First-principles data

compound & system & functional & remark & transition-state energy relative to the separately adsorbed products [eV] \\
\hline
the reaction BF* → B* + F* on Mo(321) precovered with 23.4 B per nm² & 1.11 nm² cell & r2SCAN+rVV10//rev-vdW-DF2 & the same calculation in rev-vdW-DF2 missed its lab check on clean surfaces' barriers; the surface itself rearranges; the layer rearranges into a lower form than its reference; the layer has a lower arrangement that the search missed & 0.58 \\